First-principles data

Calculations on the (1 1 0) surface of B2 TiCo (10.5 Å thick film) with DFT-PBE yield a surface energy γ of 1.84 J/m2.